With r²SCAN on r²SCAN+rVV10 geometries, we obtain for a free-standing (001) film of 6 cation layers cut from polar orthorhombic (Pca21) Hf0.5Zr0.5O2 (polar axis c, Hf and Zr in alternate planes, 1×2 cell, with 2 × (OH⁻ added on the positive face and H⁺ added on the negative face), doped with 2 Lu for Hf and 1 O vacancy per 53 Å² cell, dopants in the middle layers) (remark: not checked against measurements; includes a rearrangement of a face) a Lu doping energy relative to bixbyite Lu2O3 as reactant and monoclinic HfO2 as product of -0.060 eV per Lu.

With transition-state theory on RPBE//r²SCAN+rVV10, we obtain for the reaction O-AlEt2* + H2O → O-AlEt(OH)* + C2H6 (co-reactant's ligand exchange; following O-H* + AlEt3 → O-AlEt2* + C2H6; the grafted Al is bonded to one O and one OH of the surface) on hydroxylated monoclinic HfO2(-111) surface bearing 2.3 terminal OH and 2.3 bridging OH per nm² (1.31 nm² cell) (remark: r2SCAN+rVV10 missed its lab check on barriers; a higher saddle may lie on the way; the barrier may be largely the molecule's release from another site) a decadic logarithm of the rate of passage over the barrier (s⁻¹ per empty site) starting from gas at 1 Torr and 300 °C of 2.3, a decadic logarithm of the rate of passage over the barrier (s⁻¹ per empty site) starting from gas at 1 Torr and 400 °C of 2.2, a log10 k for the surface reaction of the adsorbed reactant (k in s⁻¹, 100 °C) of 4.0, a log10 k for the surface reaction of the adsorbed reactant (k in s⁻¹, 200 °C) of 5.9, a log10 k for the surface reaction of the adsorbed reactant (k in s⁻¹, 300 °C) of 7.1 and a log10 k for the surface reaction of the adsorbed reactant (k in s⁻¹, 400 °C) of 7.9.

With r2SCAN, we obtain for a vacant Si site near the boundary between Si3N4 and a Si(111) substrate (0.7 Å into the Si from interface 1, at a site bonded to 1 N + 3 Si, Fermi level at the VBM of Si, against Si) (remark: one site in one model; a nearby site is lower; a lower state of another sort isn't counted; not checked against measurements) a formation energy for a defect charge of 0 of 3.73 eV and a formation energy for a defect charge of -1 of 4.31 eV.

With r²SCAN-D4/SMD//B3LYP-D4, we obtain for the oxidative attack of aqueous H2O2, together with HF, on the Si–Ge bond of the SiGe model cluster SiH3-GeH3 (3 further explicit waters, etchant at 1 mol/L, its parts already together, multistep oxidation) (remark: this method missed its lab check; in ωB97M-V/SMD it lies below a neighboring minimum, so is no barrier from that side) a Gibbs energy change at 25 °C on going from the separated reactants to transition state 1 (Si-O formation accompanied by 4 H transfers) of 82.6 kJ mol⁻¹.

With HSE06 ΔSCF on r²SCAN+rVV10 geometries, we obtain for an O atom (bonded to C, and to Si of the surface; accepting an H bond from O) of intact adsorbed acetone on amorphous Si2N2O surface with NH2, OH and NH densities of 1.7, 3.4 and 3.4 nm⁻², respectively (coverage 0.85 per nm²) (remark: not checked against measurements; one small patch, and a learned potential made the glass; the surface is metastable, as it has a lower form) a core-level O 1s binding-energy shift (relative to O bonded to C in gaseous acetone) of -0.93 eV.

With r2SCAN, we obtain for a Zn atom (bonded to 5 O; to 4 O without the defect; 2.71 Å from the defect) at interstitial H (charge +1; as a hydroxyl; nearest metals Ga at 2.4 Å, Zn at 2.5 Å, Zn at 2.5 Å, Zn at 2.7 Å and Zn at 2.7 Å) in a-Ga-Zn-O (cation ratio Ga:Zn = 1:2) (remark: not checked against measurements; a learned potential made the glass; includes a lasting rearrangement of the glass; without the cell's charged background, about 0.2 eV higher per unit of positive charge; with the core hole its sign may differ) a Zn 1s XPS binding energy shift (initial-state approximation) referenced to the mean of all Zn sites in the defect-free film of 0.32 eV and a change in the atom's initial-state Zn 1s binding energy on introducing the defect of -0.11 eV.

Calculations on the gas-phase dissociative ionization e⁻ + Mn(OH)(Me-amd) → Mn(Me-amd)⁺ + OH + 2 e⁻ (Me-amd: N,N'-dimethylacetamidinato) with ωB97M-V//ωB97X-D3(BJ) (remark: not checked against measurements) yield a thermochemical reaction threshold ΔE(0 K) of 10.37 eV.

Calculations on an O atom (bonded to 3 In and 1 Zn; 3.05 Å from the defect) at an O vacancy (charge 0; the missing O was bonded to 1 In and 2 Ga; nearest metals Ga at 1.1 Å, Ga at 1.7 Å, In at 2.6 Å, In at 3.0 Å and Zn at 3.3 Å) in amorphous mixed oxide of indium, gallium and zinc in the atomic proportions 2:1:1 with r2SCAN (remark: such values missed their lab check; a learned potential made the glass; the sign means little, as η is near 1) yield a ¹⁷O quadrupole coupling C_Q (eQV_zz/h) of 1.15 MHz and an asymmetry ηQ of the quadrupole coupling tensor of 0.97.